Computed values

| compound | space group | case | functional | remark | result | lab value |
|---|---|---|---|---|---|---|
| CsAgGe2Cl6 | P4/mmm | - | r²SCAN | doubtful: it includes the strain energy of another functional's geometry | heat of formation -1.00 eV/atom | - |
| TiAl12 | #204 | - | PBE | - | calculated band gap Eg 0.00 eV | - |
| BaHfP2 | #166 | P = 1.5 GPa | LDA+U | - | density of states within about 0.2 eV of the Fermi energy 0.196 states/eV per atom; mean Fermi speed 5.782 10⁵ m/s | - |
| wurtzite magnesium oxide | #186 | in the unit cell of ZnO | r²SCAN | - | C33 183.9 GPa; C44 54.27 GPa; Hill-averaged Poisson ratio 0.311; polycrystalline longitudinal elastic wave velocity vl 8.395 km/s; S-wave velocity of the polycrystalline material 4.400 km/s; Debye characteristic temperature from elastic data 642.3 K | unstrained MgO (Fm-3m): Debye temperature 946 K (calorimetric, low-temperature limit); unstrained MgO (rock salt, Fm-3m): Poisson's ratio 0.185 (300 K, Hill average of single-crystal constants, ultrasonic pulse), longitudinal speed of sound 9.707 km/s (300 K, Hill average from single-crystal constants, ultrasonic pulse), transverse speed of sound 6.05 km/s (polycrystal) |
| rock-salt cesium fluoride | #225 | - | r²SCAN | - | crystal density 4.638 g/cm3; average nearest-neighbour interatomic distance 3.007 Å; lattice constant a 6.014 Å; average distance from the Cs site to its 6 nearest neighbors 3.007 Å | density 4.65 g/cm³, a = 6.02 Å (NaCl structure, 293 K) |
| Ag2ZnHgAs2S6 | #1 | - | PET-OMat-S (machine-learned potential) | - | B0 32 GPa | - |
| SnSi3 | #115 | - | r²SCAN | - | CBM effective mass 0.26 mₑ | - |
| MgZnSSe | R3m | - | rSCAN | doubtful: it includes the strain energy of another functional's geometry | heat of formation -1.25 eV/atom | - |
| tetragonal SiS2 | I-42d | -4.5% uniaxial strain along [100], other dimensions held | PBEsol | - | average nearest-neighbour interatomic distance 2.133 Å; distance from silicon to the closest atom in its first coordination shell 2.130 Å; largest Si–ligand distance in the first coordination shell 2.139 Å | - |
| Mo3Ni | #221 | - | MACE-MPA-0 (machine-learned potential) | - | lowest zone-center optical phonon frequency (negative if imaginary) 119.5 cm⁻¹ | - |
| Rb3TiF6 | I4/mmm | - | PBEsol | - | mean atomic volume 20.0 Å³ per atom | - |
| GaSc4Al2N7 | #107 | - | PET-MAD-S 1.6 (machine-learned potential) | without LO-TO splitting | highest Γ-point phonon frequency 796 cm⁻¹ | - |
| Hf3ZrSe8 | P-1 | - | PET-MAD-S 1.6+D3(BJ) (machine-learned potential) | - | B0 33 GPa | - |
| Sc2Ge2Se2S3 | P3m1 | +1% biaxial strain in the (0001) plane, other dimensions held | rVV10 | - | average nearest-neighbour interatomic distance 2.691 Å; distance from germanium to the closest atom in its first coordination shell 2.754 Å; largest Ge–ligand distance in the first coordination shell 2.849 Å | - |
| chromium diselenide | - | sheet, uniaxial ΔL/L0 = +1% along the in-plane direction orthogonal to a shortest lattice vector | r²SCAN | - | magnetic moment per atom 0.78 μB/atom | - |
| MnP-type chromium phosphide | - | -3% (100) biaxial strain | AM05 | - | calculated band gap Eg 0.00 eV | - |
| indium phosphide | - | +2% (001) biaxial strain, out-of-plane dimension fixed | PET-OMat-S (machine-learned potential) | - | strain energy per atom 8.122 meV/atom; mean biaxial stress (tension positive) 2.354 GPa | - |
| magnesium tin nitride | #156 | - | r²SCAN | - | mean atomic volume 14.0 Å³ per atom | - |
| IrAl | #221 | in the unit cell of NiAl | CHGNet 0.3.0 (machine-learned potential) | - | GH 128.7 GPa; Young's modulus E in the Hill approximation 354.4 GPa; C11 588.9 GPa; C12 422.6 GPa; C44 172.5 GPa; Hill-averaged Poisson ratio 0.376 | - |
| marcasite-type osmium diantimonide | - | +2% uniaxial deformation along [100] | PBEsol | - | strain energy per atom 5.557 meV/atom; uniaxial tensile stress (negative in compression) 4.199 GPa | - |
| W5Mo2 | #69 | - | PBE | - | B0 291 GPa | - |
| aluminum iodide | - | sheet, isotropic in-plane strain of +3% | HSE06 | - | calculated minimum direct energy gap 3.523 eV | - |
| InB2N2P | #38 | - | LDA | doubtful | directionally averaged hole effective mass (harmonic mean) 0.508 mₑ | - |
| Rb4Br3Cl | #221 | - | MS2 | - | CBM effective mass 0.42 mₑ | - |